Calculated properties

| formula | space group | functional | result |
|---|---|---|---|
| Cu1 Si4 Ti2 | Cmcm | r2SCAN | ⟨q_Bader⟩(Ti) 1.28 e; ⟨q_Bader⟩(Cu) -0.26 e; ⟨q_Bader⟩(Si) -0.58 e |
| Pd1 Sc1 Zn1 | P-62m | r2SCAN | ⟨q_Bader⟩(Sc) 1.60 e; ⟨q_Bader⟩(Pd) -1.41 e; ⟨q_Bader⟩(Zn) -0.19 e |
| osmium digermanide (OsGe2) | C2/m | r2SCAN | ⟨q_Bader⟩(Os) -0.65 e; ⟨q_Bader⟩(Ge) 0.32 e |
| Ir3 Ni1 | C2/m | r2SCAN | ⟨q_Bader⟩(Ni) 0.35 e; ⟨q_Bader⟩(Ir) -0.12 e |
| Pa1 S7 Sn4 | Cm | r²SCAN+rVV10 | ⟨q_Bader⟩(Pa) 2.31 e; ⟨q_Bader⟩(Sn) 1.16 e; ⟨q_Bader⟩(S) -0.99 e |
| B3 K1 O7 Se1 | P21/c | r2SCAN | ⟨q_Bader⟩(K) 0.90 e; ⟨q_Bader⟩(B) 2.43 e; ⟨q_Bader⟩(Se) 2.05 e; ⟨q_Bader⟩(O) -1.46 e |
| NbPd3Pt4 | I4/mmm | r2SCAN | ⟨q_Bader⟩(Nb) 1.74 e; ⟨q_Bader⟩(Pd) -0.02 e; ⟨q_Bader⟩(Pt) -0.42 e |
| wurtzite boron monophosphide | - | r2SCAN | ⟨q_Bader⟩(B) 0.63 e; ⟨q_Bader⟩(P) -0.63 e |
| Na4CaFe4(PO4)6 | C2 | r²SCAN+U | ⟨q_Bader⟩(Na) 0.90 e; ⟨q_Bader⟩(Ca) 1.65 e; ⟨q_Bader⟩(Fe) 2.03 e; ⟨q_Bader⟩(P) 3.88 e; ⟨q_Bader⟩(O) -1.53 e |
| osmium diantimonide (OsSb2) | Pnnm | r2SCAN | ⟨q_Bader⟩(Os) -0.57 e; ⟨q_Bader⟩(Sb) 0.29 e |
| LiCu3MnSe4 | P-43m | r2SCAN | ⟨q_Bader⟩(Li) 0.88 e; ⟨q_Bader⟩(Cu) 0.44 e; ⟨q_Bader⟩(Mn) 1.05 e; ⟨q_Bader⟩(Se) -0.82 e |
| Ca1 Nb3 O6 | Immm | r2SCAN | ⟨q_Bader⟩(Ca) 1.60 e; ⟨q_Bader⟩(Nb) 2.06 e; ⟨q_Bader⟩(O) -1.29 e |